r²SCAN+rVV10 gives Cs2 Mn1 Se4 Zr1 (space group Fddd, No. 70) an E above hull of 62 meV per atom, a cohesive energy of 4.14 eV/atom and a mass density of 4.21 g/cm^3.